DFT results

compound & symmetry & case & observed & method & remark & result \\
\hline
LiNbSe$_3$ & R$\bar{3}$c & - & - & PBE & - & atomic volume 23.2 Å³ per atom \\
GeO$_6$Si$_2$ & C2 & at the lattice parameters of TiSi$_2$O$_6$ & - & r2SCAN & - & theoretical band-gap energy 5.02 eV \\
HgInNaSc & P4/nmm & - & - & PET-OMat-S (machine-learned potential) & - & elastic tensor component C$_{44}$ 35.41 GPa; ν$_{VRH}$ 0.298; longitudinal wave velocity of the polycrystalline aggregate 3.280 km/s; v$_t$ (polycrystal) 1.760 km/s; Debye temperature Θ$_D$ from the average sound velocity 204.9 K \\
Pb3Pt2S4Se & Cm & - & - & PW91 & doubtful: it includes the strain energy of another functional's geometry & formation energy -0.29 eV/atom \\
NbO$_4$V & Cmmm & (100) in-plane biaxial strain of +2%, no out-of-plane cell relaxation & - & AM05 & - & DOS near E$_F$ (about ±0.2 eV) 0.651 states/eV per atom; spin polarization around the Fermi energy 90.03 %; highest spin magnetic moment among all atomic sites 1.685 Bohr magnetons \\
B2 MnRh & - & (001) in-plane biaxial strain of +2% & unstrained MnRh (tetragonal CuAu (L1_0) type, P4/mmm): ordered moment = 2.3 μB (for Mn, 77 K, neutron diffraction) & revPBE & - & DOS near E$_F$ (about ±0.2 eV) 0.879 states/eV per atom; spin polarization around the Fermi energy 79.33 %; highest spin magnetic moment among all atomic sites 3.484 Bohr magnetons; strain energy per atom 7.997 meV/atom; mean in-plane stress σ$_∥$ (positive = tensile) 4.328 GPa \\
ordered Hf$_{0.6}$Zr$_{0.4}$N & R$\bar{3}$m & - & - & SCAN & - & DOS near E$_F$ (about ±0.2 eV) 0.322 states/eV per atom \\
MnO$_6$PdTi$_2$ & R3 & - & - & r2SCAN & - & highest spin magnetic moment among all atomic sites 3.954 Bohr magnetons \\
CsCl-type HgLi & - & - & - & PBE & - & DOS near E$_F$ (about ±0.2 eV) 0.313 states/eV per atom; mean Fermi speed 11.61 10⁵ m/s; G$_{VRH}$ 16.89 GPa; Young's modulus (Voigt–Reuss–Hill average) 43.09 GPa; elastic tensor component C$_{11}$ 44.77 GPa; elastic tensor component C$_{12}$ 25.66 GPa \\
Sb4S3SeTe2 & - & sheet, +1% uniaxial strain along a shortest lattice vector & - & PW91 & doubtful & EA 4.61 eV \\
Br$_2$Cl$_2$GaTl & C2/m & - & - & HSE06@PBE & - & theoretical band-gap energy 3.01 eV \\
ordered PtGe$_{0.25}$Si$_{0.75}$ & Pm & - & - & AM05 & - & DOS near E$_F$ (about ±0.2 eV) 0.245 states/eV per atom \\
NbSTe & P$\bar{6}$m2 & P$\bar{6}$m2 ordered phase, 5% dissimilar pairs & - & PBE+D3(BJ) & doubtful & DOS near E$_F$ (about ±0.4 eV) 0.770 states/eV per atom \\
ordered Mo$_{0.5}$W$_{0.5}$SSe & P3m1 & - & - & PBE+D3(BJ) & - & atomic volume 18.5 Å³ per atom \\
RbKAl2Cl8 & Cmmm & - & - & SevenNet-0 (machine-learned potential) & without LO-TO splitting & maximum zone-center phonon frequency (no LO-TO splitting) 441 cm⁻¹ \\
ordered Si$_{0.5}$Sn$_{0.5}$ & P$\bar{3}$m1 & - & - & PBE & - & atomic volume 27.9 Å³ per atom \\